First-principles data

monoclinic MoBeB2 (#12) / DFT (PBE) / density 6.05 g/cm³ / cohesive energy 5.70 eV/atom / states at Fermi level 0.35 per eV per atom
orthorhombic CuGeO3 (#51) / r2SCAN meta-GGA / density 5.03 g/cm³ / energy above competing phases 36 meV/atom / cohesive energy 4.62 eV/atom; vs measured: density 5.1 g/cm³ (300 K)
SeS3I (P-1) / r2SCAN+rVV10 / density 3.20 g/cm³ / energy above competing phases 36 meV/atom / cohesive energy 2.64 eV/atom
tetragonal MgP4 (#92) / r2SCAN meta-GGA / density 2.50 g/cm³ / energy above competing phases -109 meV/atom / cohesive energy 3.45 eV/atom; vs measured: MgP4 (CdP4 type, P21/c): density 2.56 g/cm³ (powder, directly measured density)